Computed values

DD-r²SCAN predicts that Ti on Hf's site next to interstitial N in monoclinic HfO2 [P21/c] (net spin 0 μB at charge -1 and 1 μB at charge -2, in a metastable form at charge -1) (remark: one charge is never the lowest (negative U); the host also self-traps holes; such values missed their lab check) has an emission width at 0 K (hole capture at charge -2) of 0.54 eV.
LAK on r²SCAN geometries gives an O atom (bonded to 3 In and 1 Ga; 3.02 Å from the defect) at interstitial H (charge -1; as a hydroxyl; nearest metals Ga at 2.4 Å, In at 2.5 Å, In at 2.7 Å, In at 2.9 Å and In at 3.0 Å) in amorphous In-Ga oxide (In:Ga = 2:1) (remark: such values missed their lab check; a learned potential made the glass; the structure isn't a minimum in HSE06; it may ionize in a larger cell; metals trap two of the electrons, and in HSE06 such forms are almost never as stable as charge +1) a quadrupole coupling C_Q of ¹⁷O of 2.73 MHz.
harmonic transition-state theory on RPBE//rev-vdW-DF2 predicts that the reaction Ru(EtCp)2* → Ru(cyclo[C(CH2CH3)CCHCHCH])(EtCp)* + H* on Ru(10-15) precovered with 5.9 NH per nm² (1.69 nm² cell) (remark: the layer rearranges into a higher form than its reference, and a lower one may exist; an adsorbate's ring lies on the surface, and has nearly left its metal; an adsorbed state may be short-lived; the search may have missed a lower arrangement of the layer; the barrier may be too low, as DFT didn't follow the whole path; may be too fast, as any rise to the separated fragments isn't counted; the reactant is unbound in this method, so this means little) has a log10 of the forward rate constant in s⁻¹ (200 °C) of 6.4, a log10 of the forward rate constant in s⁻¹ (300 °C) of 7.5 and a log10 of the forward rate constant in s⁻¹ (400 °C) of 8.4.
RPBE//r²SCAN+rVV10 gives the etch step (*O)3Si(OH) + HF(g) + H2O(g) → (*O)2SiF(OH) + *OH + H2O(g) (HF breaking the Si-O back bond, with H2O as the proton's relay) on amorphous SiO2 with 4.1 OH per nm² (at a site where one Si atom starts bonded to O at 1.60, O at 1.63, O at 1.64, O at 1.64 Å, 1.45 nm² cell) (remark: not checked against measurements; a better way to the gas may need less; one patch of a glass that a learned potential made; one site of one small amorphous model; the surface is metastable, as it has a lower form) a desorption energy of the gaseous product of 0.38 eV.
rev-vdW-DF2 gives the surface reaction CoH(PF3)4(ads) → Co(PF3)4(ads) + H(ads) on Co/Si-terminated CoSi(100) with 14.1 Si adatoms per nm² (slab cell with a surface area of 1.56 nm²) (remark: the surface itself rearranges) a Co-H distance in the transition state (breaking bond) of 1.83 Å, a magnitude of the transition state's imaginary frequency (rigid slab) of 217 cm-1, a net Bader charge on the adsorbate in the transition state of -0.60 e and a zero-point correction to the forward barrier of -0.12 eV.
LDA gives perovskite BaTiO3 with 1 Y for Ba and 1 Al for Ti in 8 formula units (one quasi-random cell, stress-free, space group Cm, pseudocubic axes a ≤ b ≤ c) (remark: not checked against measurements) a lattice constant a of 3.904 Å, a lattice constant b of 3.904 Å, a lattice constant c of 3.950 Å, a volume per formula unit of 60.19 Å³, a mean bond angle at the anions that join octahedra of 174.3 degrees and a largest deviation of a cell angle from 90° of 0.1 degrees.
RPBE//rev-vdW-DF2 predicts that CH2C(CH)CH(a) → CH2CCH(a) + CH(a), RuAl(110), Al/Ru termination has an activation barrier from the adsorbed reactant of 0.27 eV.
HSE06 predicts that the Be_B–Be_B center in boron nitride [F-43m] (charge -1, spin 1/2, about C2v symmetry, nucleus: N with 2 B at 1.49 Å and 2 Be at 1.69 to 1.70 Å, with the most spin) has a principal ¹⁴N hyperfine value (smallest in size) of -9.60 MHz, a principal ¹⁴N hyperfine value (middle in size) of -9.63 MHz, a principal ¹⁴N hyperfine value (largest in size) of 62.2 MHz and a core-polarization part of the isotropic ¹⁴N hyperfine coupling of -23.7 MHz.
RPBE on rescaled r²SCAN geometries predicts that a freestanding 4.96 nm thick membrane with (010) surface orientation, made of titanium disilicide [Cmcm] (slab of 36 atomic layers cleaved to leave Si 1.99 Å above the underlying Ti plane on each face) (remark: this method missed its lab check on elements' work functions) has a work function of 5.04 eV.
r²SCAN+rVV10 predicts that antipolar orthorhombic (Pbca) Hf0.5Zr0.5O2 with S on 6.25% of the anion sites (σ = 0, single SQS configuration, Hf16Zr16O60S4) has an effective coordination number of Hf of 6.6, a mean bond length of Hf of 2.151 Å, an effective coordination number of Zr of 6.6, a mean bond length of Zr of 2.162 Å, an effective coordination number of O of 3.4 and a mean bond length of O of 2.149 Å.
r2SCAN predicts that Cu diffusion along the coincidence interface of Ru(0001) with N-terminated WC-type TaN(0001) (16:13 heterointerface supercell, azimuthal angle 13.9°, misfit strain of 2.2% and 2.2% accommodated in TaN) (remark: this method missed its lab check; an idealized interface; not relaxed in its magnetic state) has an energy of the pair of substitutional Cu and a vacancy on Ru sites above the most stable state of Cu there of 0.52 eV.
r2SCAN gives the V_Cd defect in zinc blende cadmium(II) telluride (M_tot = 1 μ_B at q = -1, M_tot = 0 μ_B at q = -2) (remark: one charge is never the lowest (negative U); such values missed their lab check) a relaxation energy (charge -1, from the geometry of charge -2) of 0.06 eV, a Huang Rhys factor (charge -1, from the geometry of charge -2) of 5.7, an effective phonon energy (charge -1, along the -1/-2 configuration coordinate) of 6 meV, a relaxation energy (charge -2, from the geometry of charge -1) of 0.08 eV, a Huang Rhys factor (charge -2, from the geometry of charge -1) of 7.8 and an effective phonon energy (charge -2, along the -1/-2 configuration coordinate) of 8 meV.
RPBE predicts that a regular Al-O bond near the interface of Al2O3 on Ge(001) (0.9 Å into the amorphous Al2O3 from interface 1, the upper (001) face of Ge against Al2O3, total charge 0, reaction: Al-O + H2O → Al-OH + H-O) (remark: one path at one site in one model; an end point may not be fully relaxed; the end is hardly a minimum; not checked against measurements) has an energy of the final state relative to the neutral site alone and H2O in the gas of 1.04 eV.
r2SCAN gives an O atom (bonded to 3 In at 2.05 to 2.15 Å) in amorphous In-Ga-O with In:Ga = 3:1 (melt-quench model no. 7, without defects) (remark: such values missed their lab check; a learned potential made the glass) a quadrupole coupling C_Q of ¹⁷O of 4.38 MHz and a field-gradient asymmetry η of 0.10.
transition-state theory on rev-vdW-DF2//r²SCAN+rVV10 predicts that the reaction H* + H* → H2(g) (recombinative desorption) at two bonded surface atoms (Ga-H and As-H) on −3.0% in-plane-strained GaAs(110) with no spectator adsorbates (in-plane supercell area 1.27 nm²) (remark: r2SCAN+rVV10 missed its lab check on barriers; a higher saddle may lie on the way) has a log10 of the rate constant of crossing the barrier in s⁻¹ (400 °C) of 4.4, a log10 of the rate constant of crossing the barrier in s⁻¹ (550 °C) of 6.0 and a log10 of the rate constant of crossing the barrier in s⁻¹ (700 °C) of 7.1.
LDA on PBEsol geometries predicts that randomly distributed substitutional La on Si sites in lanthanum disilicide [I41/amd] (defect-to-lattice-site ratio 6.2:100, corresponding to 9% of the silicon positions) (remark: from only two cells; the lattice partly rebuilt itself on relaxing; a cell changed shape, which a film might not allow) has a density of states at the Fermi level of 0.55 states/(eV atom).
r2SCAN gives BP (F-43m) with Te on 3.12% of the P sites (1.3×10²¹ cm⁻³) (periodic array of neutral dopants, at the undoped r2SCAN lattice) (remark: not checked against measurements) a change from spin-orbit coupling in the Fermi level's depth in the band (undoped host with as many electrons in rigid bands) of 0.000 eV.
rev-vdW-DF2 predicts that an ordered monolayer of the phosphonic acid C10H6F17O3P (R-PO(OH)2 → RPO3H* + H*, R = 1H,1H,2H,2H-perfluorodecyl, H* on a surface anion) on bare tetragonal SrTiO3(001), SrO-ended (molecules packed at 2.2 per nm², 2 to a cell) (remark: this kind of calculation missed its lab check; such tilts were far too large; protons moved, so the layer isn't quite the equation's product; includes a rearrangement of the surface) has a mean tilt of the tails from the surface normal of 55.5 degrees.
rev-vdW-DF2 gives a 3-atom Nb cluster on Si(111), with one CH3 on each top Si atom (unreacted with the surface) (remark: the same calculation in r2SCAN+rVV10 missed its lab check; rests on an intact structure that is metastable against reacting with the surface) an energy of the heaped or upright form less the flat-lying form of 0.20 eV.
r2SCAN predicts that the recoil ejection of W from the surface of initially clean W(110) with 4.7 Cl atoms added per nm² (kick along the outward normal to W, 10 W-W and 2 W-Cl bonds to the surface, 1.83 Å below the highest atom, 0.85 nm² cell at 0 K) (remark: this method missed its lab check on differences between elements' cohesive energies; the free atom's calculated spin isn't the real one's) has a frozen-atom removal energy (to take neutral W far away with every atom frozen) of 9.29 eV.
harmonic transition-state theory on RPBE//rev-vdW-DF2 gives the reaction WBr5* → WBr4* + Br* on Si-terminated tetragonal WSi2(112) precovered with 4.8 CH3 per nm² (1.24 nm² cell) (remark: the surface itself rearranges; the layer rearranges into a higher form than its reference, and a lower one may exist; may be too fast, as any rise to the separated fragments isn't counted; the reactant is unbound in this method, so this means little) a log10 of the forward rate constant in s⁻¹ (200 °C) of 9.7, a log10 of the forward rate constant in s⁻¹ (300 °C) of 10.2 and a log10 of the forward rate constant in s⁻¹ (400 °C) of 10.6.
rev-vdW-DF2//r²SCAN+rVV10 predicts that the reaction TaCl5 → TaCl4* + Cl* (dissociative adsorption) on clean aluminum (111) surface (in-plane supercell area 1.10 nm²) (remark: not checked against measurements) has an adsorption energy before reaction (negative if bound) of -1.39 eV, a reaction energy (from the separated reactants to the product) of -1.69 eV and a reaction energy (from the separated reactants to the product, at the best site found) of -1.90 eV.
LDA on r²SCAN+rVV10 geometries predicts that a short-circuited Pt(111)/Hf0.5Zr0.5O2(111)/Pt(111) capacitor with the film in the ferroelectric Pca2_1 phase (10-cation-plane slab with ordered cations, fcc Pt epitaxially strained to the slab, atomically abrupt contacts, no domain walls, zero of polarization at cubic fluorite) (remark: the same calculation in r2SCAN+rVV10 missed its lab check; an electrode reconstructed; includes any change in the interface's bonding) has a change in the electron barrier on polarization switching (pointing away from the electrode minus toward it) of 0.03 eV.
r²SCAN+rVV10//rev-vdW-DF2 predicts that the surface reaction of acac ligands with adsorbed NH3 to adsorbed Hacac and NH2 on Rh(100) (Hacac: acetylacetone (enol), acac: acetylacetonate) (remark: the same calculation in rev-vdW-DF2 missed its lab check) has an activation barrier from the separately adsorbed reactants of 0.73 eV.
optB88-vdW//rev-vdW-DF2 predicts that AlCl3(ad) → AlCl2(ad) + Cl(ad) on Al/Sc-terminated Al3Sc(111) precovered with 5.2 × 10¹⁴ I atoms/cm² (slab cell with a surface area of 1.16 nm²) (remark: the same calculation in rev-vdW-DF2 missed its lab check on clean surfaces' barriers; the saddle has no imaginary mode on a rigid slab; the layer rearranges into a higher form than its reference, and a lower one may exist; it binds differently on the clean surface) has an energy of the transition state less that on the clean surface, both relative to the gas of 1.07 eV.
r2SCAN gives a Zn atom (bonded to 4 O; 3.77 Å from the defect) at an O vacancy (charge +2; the missing O was bonded to 4 Zn; nearest metals Zn at 1.9 Å, Zn at 2.0 Å, Zn at 2.1 Å, Zn at 2.9 Å and Zn at 3.3 Å) in amorphous In-Zn-O with In:Zn = 1:5 (remark: not checked against measurements; a learned potential made the glass; without the cell's charged background, about 0.2 eV higher per unit of positive charge; with the core hole its sign may differ) an initial-state Zn 1s binding-energy shift (relative to its element's mean in the defect-free film) of -0.06 eV and an initial-state Zn 1s binding-energy shift (relative to the same atom without the defect) of -0.19 eV.
PBEsol on r²SCAN geometries predicts that the Mg_Nb defect in niobium subnitride [P-31m] (remark: not checked against measurements) has a solution energy (against bulk Mg and bulk Nb) of 1.28 eV.
r2SCAN predicts that an H atom (neighbours Zn at 1.63 Å (which has 3 O), Zn at 1.68 Å (3 O); nearest O at 2.56 and 2.61 Å) at an O vacancy holding two H (charge 0; as two H on metals; the missing O was bonded to 1 Ga and 3 Zn; nearest metals Ga at 1.6 Å, Zn at 2.1 Å, Zn at 2.2 Å, Zn at 3.0 Å and Zn at 3.5 Å) in amorphous Ga-Zn-O with Ga:Zn = 1:5 (remark: such values missed their lab check, which had only other elements; a learned potential made the glass; includes a lasting rearrangement of the glass) has a quadrupole coupling C_Q of ²H of 0.052 MHz and a field-gradient asymmetry η of 0.73.
harmonic transition-state theory on r²SCAN+rVV10//rev-vdW-DF2 predicts that the elementary step SiH3Cl* → SiH2Cl* + H* on NiSi2(111) (Si termination) with PF3 pre-adsorbed at 1.7 per nm² (slab cell with a surface area of 1.15 nm²) (remark: the same calculation in rev-vdW-DF2 missed its lab check on clean surfaces' barriers) has a log10 of the forward rate constant in s⁻¹ (200 °C) of 6.2, a log10 of the forward rate constant in s⁻¹ (300 °C) of 7.1, a log10 of the forward rate constant in s⁻¹ (400 °C) of 7.8 and a log10 of the reaction probability per collision from the gas (300 °C, if the layer doesn't block it) of -5.4.
transition-state theory with Eckart tunneling on PBE0-D3(BJ)//ωB97X-D3(BJ) gives the gas-phase ligand exchange Ti(CH3)CpCl2 + Al(CH3)3 → Ti(CH3)2CpCl + Al(CH3)2Cl (remark: not checked against measurements; overstated, as the saddle lies below the reactants) a log10 of the rate constant in cm³ molecule⁻¹ s⁻¹ (100 °C, high-pressure limit) of -16.5, a log10 of the rate constant in cm³ molecule⁻¹ s⁻¹ (200 °C, high-pressure limit) of -16.3, a log10 of the rate constant in cm³ molecule⁻¹ s⁻¹ (300 °C, high-pressure limit) of -16.1 and a log10 of the rate constant in cm³ molecule⁻¹ s⁻¹ (400 °C, high-pressure limit) of -16.0.
HSE06 gives the Mn_Zr defect in monoclinic zirconium(IV) oxide (charge +1, spin 2, about C1 symmetry, nucleus: Zr with 7 O at 2.04 to 2.28 Å, 3.14 Å from the atom with the most spin) (remark: hardly checked against measurements for such a metal; the isotropic part is numerically unsure by about 3 MHz; the isotropic part lacks core polarization) a principal ⁹¹Zr hyperfine value (smallest in size) of -2.79 MHz, a principal ⁹¹Zr hyperfine value (middle in size) of -3.20 MHz and a principal ⁹¹Zr hyperfine value (largest in size) of -4.48 MHz.
harmonic transition-state theory on RPBE//rev-vdW-DF2 gives Al(CH3)2Cl(ad) → Al(CH3)2(ad) + Cl(ad) on Al/Ir-terminated IrAl(110) precovered with 9.8 × 10¹⁴ F atoms/cm² (slab cell with a surface area of 1.02 nm²) (remark: the surface itself rearranges; the layer rearranges into a higher form than its reference, and a lower one may exist; an adsorbed state may be short-lived; it may split as it lands; the layer has a lower arrangement that the search missed; the saddle has no imaginary mode on a rigid slab; the search may have missed a lower arrangement of the layer; may include a further rebuilding of the surface; may be too fast, as any rise to the separated fragments isn't counted) a log10 of the forward rate constant in s⁻¹ (200 °C) of 11.5, a log10 of the forward rate constant in s⁻¹ (300 °C) of 11.6 and a log10 of the forward rate constant in s⁻¹ (400 °C) of 11.7.